First-principles data

Within r2SCAN, Lomer edge dislocation with an As interstitial in elemental silicon (Si) (Fd-3m, No. 227) (Burgers vector 1/2⟨110⟩, line along ⟨110⟩, glide plane (001), core structure: 5/7 ring, one defect per 15.4 Å of line) (remark: this method missed its lab check; the crystal between the cell's cores is strongly sheared) is found to have an Eb to the dislocation (Eb > 0 attractive), EF at midgap, q_core = -1, q_bulk = 0 of 3.23 eV, a dislocation binding energy of the defect with charge 0, positive if attractive of 3.04 eV and a dislocation binding energy of the defect with charge -1, positive if attractive of 3.35 eV.
H interstitial at the P-core 30° Shockley partial dislocation in indium monophosphide (InP) (F-43m, No. 216) (Burgers vector 1/6⟨112⟩, line along ⟨110⟩, glide plane (111), core structure: glide set, with its core atoms paired along the line, one defect per 16.7 Å of line) was studied in HSE06 on r²SCAN geometries (remark: the same calculation in r2SCAN missed its lab check in Si; includes the potential of a charged line, which depends on the cell), where its binding energy to the dislocation (positive = attractive) at a Fermi level 0.55 eV above the VBM equals 0.42 eV and its binding energy to the dislocation (positive = attractive) at a Fermi level 1.29 eV above the VBM equals 1.90 eV.
Ni on Si's site at the Si core of the 90° Shockley partial in SiC (F-43m) (Burgers vector 1/6⟨112⟩, line along ⟨110⟩, glide plane (111), core structure: glide set, with the double-period reconstruction, one defect per 12.3 Å of line) was studied in HSE06 on r²SCAN geometries (remark: the same calculation in r2SCAN missed its lab check in Si), where its Eb to the dislocation (Eb > 0 attractive), EF at midgap, q_core = 0, q_bulk = -1 equals 2.40 eV, its dislocation binding energy of the defect with charge +2, positive if attractive equals 3.97 eV, its dislocation binding energy of the defect with charge +1, positive if attractive equals 3.01 eV, its dislocation binding energy of the defect with charge 0, positive if attractive equals 2.59 eV and its dislocation binding energy of the defect with charge -1, positive if attractive equals 1.91 eV.
Within PBEsol, Ar_Nb at the 1/2⟨111⟩ screw dislocation in columbium (Nb) (Im-3m, No. 229) (dislocation with b = 1/2⟨111⟩ lying along ⟨111⟩, defect–image distance 8.5 Å along the line) (remark: the same calculation in r2SCAN missed its lab check in other metals) is found to have an Eb to the dislocation, positive if attractive of 0.57 eV.
Within dielectric-dependent r²SCAN hybrid on r²SCAN geometries, Al on Cd's site at the Cd core of the Frank partial of interstitial type in cadmium(II) telluride (CdTe) (F-43m, No. 216) (1/3⟨111⟩ partial dislocation, line along ⟨110⟩, fault in the (111) plane, core configuration of lowest energy found, periodic images of the defect 18.5 Å apart along the line) (remark: the same calculation in r2SCAN missed its lab check in Si; includes the potential of a charged line, which depends on the cell) is found to have a dislocation binding energy of the defect with charge +1, positive if attractive of 0.56 eV.
Within r2SCAN, Cd_Ga at an a-type edge threading dislocation in gallium mononitride (GaN) (P6₃mc, No. 186) (Burgers vector 1/3⟨11-20⟩, line along [0001], glide plane (1-100), core structure: 8 ring, one defect per 10.4 Å of line) (remark: this method missed its lab check in Si; the clean core has a lower form, which was corrected for) is found to have a binding energy to the dislocation (positive = attractive) at a Fermi level 0.5 eV above the VBM of 2.22 eV and a binding energy to the dislocation (positive = attractive) at a Fermi level 2.03 eV above the VBM of 2.00 eV.
Within r2SCAN, Ni interstitial at the P-core 90° Shockley partial dislocation in gallium monophosphide (GaP) (F-43m, No. 216) (Burgers vector 1/6⟨112⟩, line along ⟨110⟩, glide plane (111), core structure: glide set, with the double-period reconstruction, one defect per 15.4 Å of line) (remark: this method missed its lab check in Si) is found to have a dislocation binding energy of the defect with charge 0, positive if attractive of 0.81 eV.
Ti substituting for Al at a c-type threading screw dislocation (TSD) in aluminium nitride (AlN) (P6₃mc, No. 186) (Burgers vector b = [0001], ξ ∥ [0001], most stable core structure found, defect spacing of 10.0 Å along the dislocation line) was studied in dielectric-dependent r²SCAN hybrid on r²SCAN geometries (remark: the same calculation in r2SCAN missed its lab check in Si), where its Eb to the dislocation (Eb > 0 attractive), EF at midgap, q_core = 0, q_bulk = +1 equals 1.49 eV.
Within r2SCAN, interstitial sodium atom at a 30° Shockley partial dislocation in germanium (Ge) (Fd-3m, No. 227) (Burgers vector 1/6⟨112⟩, line along ⟨110⟩, glide plane (111), core structure: glide set, with its core atoms paired along the line, one defect per 16.1 Å of line) (remark: this method missed its lab check in Si) is found to have a dislocation binding energy of the defect with charge +1, positive if attractive of 1.33 eV.
Au-site Ti impurity at the 60° dislocation (b = 1/2⟨110⟩) in gold (Au) (Fm-3m, No. 225) (1/2⟨110⟩(111) slip system, dislocation line along ⟨110⟩, one defect every 8.7 Å along the dislocation) was studied in PBEsol (remark: the same calculation in r2SCAN missed its lab check in other metals; only the best place tried, as it's hardly bound or is repelled), where its Eb to the dislocation, positive if attractive equals -0.05 eV.
Within RPBE on PBEsol geometries, Cr on Zr's site at the prismatic ⟨a⟩ edge dislocation in Zr (P63/mmc) (Burgers vector 1/3⟨11-20⟩, line along [0001], glide plane (1-100), one defect per 10.2 Å of line) (remark: the same calculation in r2SCAN missed its lab check in other metals) is found to have an Eb to the dislocation, positive if attractive of 0.41 eV.
Be interstitial at the Ga-core 90° Shockley partial dislocation in gallium(III) antimonide (GaSb) (F-43m, No. 216) (Burgers vector 1/6⟨112⟩, line along ⟨110⟩, glide plane (111), core structure: glide set, with the double-period reconstruction, one defect per 17.3 Å of line) was studied in r2SCAN (remark: this method missed its lab check in Si; the core shifts or is rebuilt, so it depends on the defects' spacing), where its dislocation binding energy of the defect with charge 0, positive if attractive equals 0.61 eV.
Within HSE06 on r²SCAN geometries, V_Ga at the Ga core of the full 60° dislocation in gallium monoarsenide (GaAs) (F-43m, No. 216) (Burgers vector 1/2⟨110⟩, line along ⟨110⟩, glide plane (111), core structure: glide set, with a 5/7 ring and a single period, one defect per 16.0 Å of line) (remark: the same calculation in r2SCAN missed its lab check in Si; includes the potential of a charged line, which depends on the cell) is found to have a binding energy to the dislocation (positive = attractive) at a Fermi level 0.17 eV above the VBM of 2.19 eV and a binding energy to the dislocation (positive = attractive) at a Fermi level 1.08 eV above the VBM of 1.75 eV.
V on Rh's site at the 1/2⟨110⟩ edge dislocation in Rh (Fm-3m) (Burgers vector 1/2⟨110⟩, line along ⟨112⟩, glide plane (111), one defect per 9.3 Å of line) was studied in r²SCAN on PBEsol geometries (remark: this method missed its lab check in other metals), where its Eb to the dislocation, positive if attractive equals 0.15 eV.
Within HSE06 on r²SCAN geometries, Lomer edge dislocation with an C interstitial in carbon (C) (Fd-3m, No. 227) (Burgers vector 1/2⟨110⟩, line along ⟨110⟩, glide plane (001), core structure: 5/7 ring, one defect per 10.1 Å of line) (remark: the same calculation in r2SCAN missed its lab check in Si; the crystal between the cell's cores is strongly sheared) is found to have a dislocation binding energy of the defect with charge 0, positive if attractive of 6.23 eV, a dislocation binding energy of the defect with charge +1, positive if attractive of 5.71 eV and a dislocation binding energy of the defect with charge -1, positive if attractive of 7.39 eV.
Within r2SCAN, O_As substitutional defect at a 90° Shockley partial with B core in boron monoarsenide (BAs) (F-43m, No. 216) (Burgers vector 1/6⟨112⟩, line along ⟨110⟩, glide plane (111), core structure: glide set, with the double-period reconstruction, one defect per 13.5 Å of line) (remark: this method missed its lab check in Si; includes the potential of a charged line, which depends on the cell) is found to have a dislocation binding energy of the defect with charge +1, positive if attractive of 2.51 eV.
F interstitial at the P-core 30° Shockley partial dislocation in aluminum monophosphide (AlP) (F-43m, No. 216) (Burgers vector 1/6⟨112⟩, line along ⟨110⟩, glide plane (111), core structure: glide set, with its core atoms paired along the line, one defect per 15.5 Å of line) was studied in dielectric-dependent r²SCAN hybrid on r²SCAN geometries (remark: the same calculation in r2SCAN missed its lab check in Si; includes the potential of a charged line, which depends on the cell), where its dislocation binding energy of the defect with charge -1, positive if attractive equals 1.39 eV.
The Se vacancy at the Se core of the 30° Shockley partial in ZnSe (F-43m) (Burgers vector 1/6⟨112⟩, line along ⟨110⟩, glide plane (111), lowest core structure found, one defect per 16.0 Å of line) was studied in r2SCAN (remark: this method missed its lab check in Si; includes the potential of a charged line, which depends on the cell), where its dislocation binding energy of the defect with charge +2, positive if attractive equals 2.21 eV.